Calculated properties

When NaMn3V4O12 (Im-3) is calculated with PBEsol+DMFT at 600 K, paramagnetic, the DMFT instantaneous local magnetic moment is 4.038 μB, the long-time local moment from DMFT is 3.96 μB and the energy gap from paramagnetic DMFT is 0.0 eV.